monoclinic CaO₂ [No. 15] by PET-OMat-S (machine-learned potential) => mean κ_lat (T = 300 K) 9.109 W/m·K, average κ_L at 300 K (isotopically pure) 9.226 W/m·K
rhombohedral Bi₃InS₆ [No. 160] by r²SCAN+D4 (remark: doubtful: it includes the strain energy of another functional's geometry) => formation energy per atom -0.56 eV per atom
trigonal MoCdInF₆ [No. 149] by r2SCAN => unit-cell edge length a 5.850 angstrom, ρ 4.442 g/cm^3, mean nearest-neighbour (NN) spacing 2.157 angstrom
rhombohedral CuAlF₆ [No. 148] by HSE06 => effective mass of electrons 3.61 mₑ
Pb3In2O5Se [P4/mmm] by SevenNet-0 (machine-learned potential) => formation energy per atom -1.09 eV per atom
monoclinic NaICl₂ [No. 15] by PBE0 => average volume per atom 32.0 Å³/atom
rhombohedral SrNbO₂ [No. 166] by HSE06 => average volume per atom 12.9 Å³/atom
monoclinic ZrScRh₁₀ [No. 12] by TM => calculated band-gap energy 0.00 eV